Simulation summary

[r2SCAN+rVV10 shifted to the HSE06 gap] C32H28CaO14PbS4 [#12]: index of refraction at 589 nm along a principal axis tilted 51° from a = 1.77, b-axis refractive index at 589 nm = 1.81, refractive index (589 nm, 12° from c) = 1.90
[r²SCAN] ZrSc [#62]: EFG tensor eigenvalue V_zz for Sc = 1.67 ×10²¹ V/m², electric field gradient asymmetry η at the scandium nucleus = 0.65, unsigned quadrupole coupling constant (QCC) of Sc = 8.88 MHz, highest nuclear quadrupole resonance frequency of scandium = 1.82 MHz, EFG tensor eigenvalue V_zz for Zr = 5.48 ×10²¹ V/m², electric field gradient asymmetry η at the zirconium nucleus = 0.86
[r²SCAN] PdYGe3 [#10]: closest Pd–Ge contact distance = 2.41 Å, shortest Ge–Ge distance = 2.47 Å, closest Y–Ge contact distance = 3.13 Å
[r²SCAN] GaAgHf [#187]: EFG tensor eigenvalue V_zz for Hf = -26.8 ×10²¹ V/m², electric field gradient asymmetry η at the hafnium nucleus = 0.00, unsigned quadrupole coupling constant (QCC) of Hf = 2183 MHz, highest nuclear quadrupole resonance frequency of hafnium = 468 MHz, EFG tensor eigenvalue V_zz for Ag = 8.92 ×10²¹ V/m², electric field gradient asymmetry η at the silver nucleus = 0.00
[r2SCAN+U+rVV10] MoTlNaCl6 [#163]: computed band-gap energy = 1.00 eV
[r²SCAN] Ni4CaB4 [#86]: real part of the dielectric constant at a wavelength of 633 nm = -0.84, imaginary permittivity ε″ at 633 nm = 14
[r²SCAN] AlCoFeTi [#216]: Pugh's ratio B/G = 1.38, longitudinal speed of sound = 7.85 km/s, S-wave velocity V_S = 4.76 km/s, mean sound velocity v_m = 5.26 km/s, θ_Debye = 685 K, minimum lattice thermal conductivity = 1.9 W/mK
[r2SCAN+rVV10] C21H21OP [#146]: elastic constant C11 = 19.0 GPa, elastic constant C12 = 6.6 GPa, elastic constant C13 = 9.4 GPa, elastic constant C33 = 14.8 GPa, elastic constant C44 = 3.8 GPa, elastic constant C14 = -2.4 GPa
[r²SCAN] LaAu5Ge2 [Immm]: R(450 nm) = 51 %, R(550 nm) = 51 %, R(633 nm) = 56 %, R(650 nm) = 56 %
[r²SCAN] BaNiCuGe [R3m]: electron occupation of the 4s subshell per germanium atom = 1.6, germanium 4s band centre (filled states only, Fermi level at zero) = -8.73 eV, electron occupation of the 4p subshell per germanium atom = 3.7, germanium 4p band centre (filled states only, Fermi level at zero) = -2.84 eV
[r²SCAN] In2BaGe2 [#164]: ⟨V_Bader⟩(Ba) = 28.5 Å^3, ⟨V_Bader⟩(In) = 25.9 Å^3, ⟨V_Bader⟩(Ge) = 31.1 Å^3
[GW (G0W0@r2SCAN)] rhombohedral InSe: computed minimum direct energy gap = 1.44 eV, QP weight at the VBM = 0.77, quasiparticle renormalization factor Z at the CBM = 0.80, computed band gap including spin-orbit coupling = 1.42 eV, computed lowest direct bandgap including spin-orbit interaction = 1.42 eV; vs experiment: smallest direct gap = 1.35 eV (rhombohedral), band gap = 1.29 eV (γ)
[r²SCAN] Rb4P2O7 [P63/mmc]: ab-plane effective electron mass = 0.61 m_0, electron effective mass along c = 0.52 m_0
[r²SCAN] CuSeS [#10]: real part of the dielectric constant at a wavelength of 633 nm = 1.3, imaginary permittivity ε″ at 633 nm = 2.8
[r²SCAN] ScCa6S8 [#225]: ΔE_f = -2.25 eV per atom
[r²SCAN] In4Ba3Ge2 [#12]: elastic constant C44 = 26.4 GPa, elastic constant C55 = 19.1 GPa, elastic constant C66 = 31.0 GPa, elastic constant C15 = -9.6 GPa, elastic constant C25 = -3.7 GPa, elastic constant C35 = -8.9 GPa